Simulation summary

| crystal | symmetry | case | method | remark | result | measured |
|---|---|---|---|---|---|---|
| K₄H₂ClBr | P2/m | - | HSE06 | - | computed band gap 4.6 eV | - |
| Ti₂TaSn | Fm3̄m | - | PBEsol | - | D(E) averaged from about 0.2 eV below to about 0.2 eV above EF 0.792 states/eV per atom; mean Fermi speed 3.149 10⁵ m/s; Hill-averaged shear modulus GH 47.59 GPa; polycrystalline Young's modulus (Hill) 129.1 GPa; C11 194.9 GPa; C12 127.4 GPa | - |
| ZnAlSbTe | R3m | - | TPSSh | - | computed band gap 1.9 eV | - |
| LiTaIrAl | F4̄3m | biaxial ε∥ = +1.5%, (001) plane | r2SCAN+D3(BJ) | - | static dielectric constant 31 | - |
| Ca₂HgF₆ | Immm | biaxial ε∥ = +1.2%, (001) plane | AM05 | - | computed minimum direct band gap 3.133 eV | - |
| KLi₂AsBr₆ | R3̄ | - | r2SCAN+SOC | - | computed band gap 3.3 eV | - |
| magnesium hexafluorotitanate | Fm3̄m | - | PBEsol | doubtful | mh* (harmonic average over directions) 3.091 m_0 | - |
| HgPO₂I | P2₁/m | - | rVV10 | doubtful: it relaxed to a cell whose proportions differ from the given one's by over 8% | electron effective mass m* 0.69 m_0 | - |
| CoIn₂ | P4/mmm | - | r2SCAN+rVV10 | - | D(E) averaged from about 0.2 eV below to about 0.2 eV above EF 0.625 states/eV per atom; mean Fermi speed 5.154 10⁵ m/s | - |
| cadmium indium sulfide | I4/m | - | PET-OMAD-S (machine-learned potential) | without LO-TO splitting | ω_max(Γ) 340 cm^-1 | CdIn2S4 (spinel, Fd-3m): highest zone-centre phonon = 366 cm⁻¹ (single crystal, Raman, A1g mode) |
| ilmenite nickel titanate | R3̄ | [0001] axis strained uniaxially by -1% | HSE06 | not the ground state | average transverse strain 0.227 % | - |
| wurtzite cadmium selenide | - | - | TPSSh | - | computed band gap 1.4 eV | band gap = 1.7 eV (300 K) |
| TaZrCrRu | P4mm | - | r²SCAN | without LO-TO splitting | ω_max(Γ) 264 cm^-1 | - |
| beryllium selenide | P6₃/mmc | - | HSE06+D3(BJ) | - | computed minimum direct band gap 3.330 eV | BeSe (zincblende, F-43m): smallest direct gap = 5.5 eV (direct gap at zone centre) |
| TiCrNiAl | F4̄3m | uniaxially strained by +2.4% along [001], zero transverse strain | r²SCAN | - | lowest q = 0 optical phonon frequency ν_opt (minus sign if imaginary) 130.9 cm^-1 | - |
| Tl₃NbO₄ | Imm2 | - | r²SCAN | - | cell parameter a 6.181 Å; lattice parameter b 8.409 Å; lattice parameter c 6.591 Å; density 7.465 g/cm^3; mean NN distance 2.080 Å | - |